| crystal | symmetry | system | theory | remark | ΔHf [eV per atom] |
|---|---|---|---|---|---|
| double perovskite Ba2MnMoO6 | - | - | PBE+U | - | -2.69 |
| CsKCl2 | Cmcm | - | PBEsol | - | -1.95 |
| Ga5P2As2Sb | R3m | - | PET-OMAD-S (machine-learned potential) | - | -0.27 |
| SnMoTe4 | P-6m2 | - | PET-OMAD-S (machine-learned potential) | doubtful: it includes the strain energy of another functional's geometry | -0.06 |
| Li4AgCl5 | R-3m | - | PET-OMAD-S (machine-learned potential) | - | -1.57 |
| Cs3HBr2 | P-6m2 | - | PET-MAD-S 1.6 (machine-learned potential) | - | -1.46 |
| HfNiSi | F-43m | - | PW91 | - | -0.80 |
| silver gallium oxide (AgGaO2) | P4/mmm | - | MACE-MPA-0 (machine-learned potential) | doubtful: it includes the strain energy of another functional's geometry | -0.83 |
| Hf2TaNbN4 | P3m1 | P3m1 order with 10% unlike pairs | r²SCAN | - | -1.60 |
| Sb2TaNbSe8 | - | two-dimensional crystal | PBEsol | - | -0.48 |
| HfZrS4 | P21/m | - | PBEsol | - | -1.59 |
| In2AsP | P-4m2 | - | vdW-DF | - | 0.13 |
| KScRu2O6 | I-42m | - | optB86b-vdW | doubtful: it includes the strain energy of another functional's geometry | -1.78 |
| Ag2YInS4 | I-4 | - | SevenNet-l3i5 (machine-learned potential) | - | -0.81 |
| In4AsP3 | Cc | - | PBEsol | doubtful: it includes the strain energy of another functional's geometry | -0.20 |
| Mg4PTe2Br | Pmm2 | - | PBEsol | - | -0.79 |
| Ba2YCu5S6 | C2/m | - | PBE | - | -1.10 |
| Ta4InAlC2 | P-6m2 | - | PBEsol | - | -0.51 |
| Zn2Cd3Sn3O8 | P4mm | - | PBE+D3(BJ) | - | -0.98 |
| TaTi3Si3Ge | Pm | - | PET-OMAD-S (machine-learned potential) | - | -0.74 |
| Cu4In3GaO8 | P-3m1 | - | PW91 | doubtful: it includes the strain energy of another functional's geometry | -1.16 |
| Ge5S3Se7 | Cm | - | optB86b-vdW | doubtful: it includes the strain energy of another functional's geometry | -0.20 |
| Ti4PtNi3Si4 | Pm | - | r²SCAN | - | -0.92 |
| AgTiAl2 | P-6m2 | - | PET-OMat-S (machine-learned potential) | - | -0.21 |
| Au5Ni3Sn8 | P-3m1 | - | PBEsol | - | -0.25 |
| Cs2LiSbI6 | P4/mmm | - | PBEsol | doubtful: it includes the strain energy of another functional's geometry | -1.17 |
| Cd8S3Se5 | P2/m | - | PET-OMAD-S (machine-learned potential) | - | -0.49 |
| GeHf3O8 | P-4m2 | - | PBE | doubtful: it includes the strain energy of another functional's geometry | -2.90 |
| TaPtGe | P4/nmm | - | MACE-MPA-0 (machine-learned potential) | - | -0.35 |
| Ba5V2BiO10 | Cm | - | PBE+U | - | -2.78 |
| HfZrGe2O8 | I-4m2 | - | SevenNet-0+D3(BJ) (machine-learned potential) | - | -2.64 |
| AsPN2Br4 | Cm | - | PET-MAD-S 1.6+D3(BJ) (machine-learned potential) | - | -0.31 |